DFT results

r2SCAN+rVV10 predicts that P-6m2 GaSe(0001) with an I4_1/amd TiO2(101) overlayer has an ideal work of separation of 0.26 J/m^2, a d_min (film–substrate) of 3.05 Å and an interface dipole (ID) of 0.07 eV. r2SCAN gives a Ti3Ga/diamond(001) Schottky contact an interface energy E_int of 2.58 J/m^2.